First-principles data

Within DFT-HSE06, HfZrC2 in Pmmn is found to have a calculated bandgap energy of 0.00 eV.

Within AM05, InGa2BSb3P in Cm is found to have a calculated bandgap energy of 0.00 eV.

Within BLYP, Zr3Co2In3 in P-62m is found to have a calculated bandgap energy of 0.00 eV.

Within DFT-HSE06, In2Al2P3As in R3m is found to have a calculated bandgap energy of 1.49 eV.

the barium gold thallium oxide Ba2AuTlO4 in P4/mmm, tetragonal was studied in SCAN, where its calculated bandgap energy equals 0.00 eV.

the hafnium chromium nitride Hf2CrN3 in Immm, orthorhombic was studied in DFT-HSE06, where its calculated bandgap energy equals 0.00 eV.

the potassium vanadium chloride KVCl6 in F-43m, cubic was studied in EV93, where its calculated bandgap energy equals 1.01 eV.

Within v2-sregTM, the calcium magnesium selenide CaMg5Se6 in C2/m, monoclinic is found to have a calculated bandgap energy of 2.51 eV.

Ti3Sn intermetallic in Pm-3m, cubic (+1.6% biaxial (001) strain at constant perpendicular cell length) was studied in r2SCAN+SOC, where its calculated bandgap energy equals 0.00 eV.

Within DD-r2SCANH, the barium zinc oxide BaZnO2 in Cmcm, orthorhombic is found to have a calculated bandgap energy of 4.90 eV.

Within HISS, the thallium scandium fluoride TlScF6 in R-3, rhombohedral (at 5 GPa) is found to have a calculated bandgap energy of 7.36 eV.

Within DFT-HSE06, the beryllium cadmium zinc selenide BeCdZn2Se4 in R3m, rhombohedral is found to have a calculated bandgap energy of 2.12 eV.

ordered Sc0.25Ga0.25Al0.5N in Cmmm, orthorhombic (at 12 GPa) was studied in DFT-HSE06, where its calculated bandgap energy equals 3.47 eV.

Within revTPSS, Mg5PdAl intermetallic in P4/mmm, tetragonal (lattice parameters set to Mg5PdIn values) is found to have a calculated bandgap energy of 0.00 eV.

Within r2SCAN+SOC, Cu2GeTe3 in Imm2, orthorhombic is found to have a calculated bandgap energy of 0.00 eV.

Within r2SCAN0, the strontium calcium cadmium selenide SrCa4CdSe6 in C2/m, monoclinic (-2.4% isotropic strain within the (010) plane) is found to have a calculated bandgap energy of 3.97 eV.